layered hexagonal (held flat) GaN with Ca on 16.7% of the cation sites and Nb on 8.33% of the cation sites, stress-free, one quasi-random Ga36Ca8Nb4N48 cell by r²SCAN+rVV10 (remark: not checked against measurements) -> energy relative to the wurtzite phase 320.4 meV per formula unit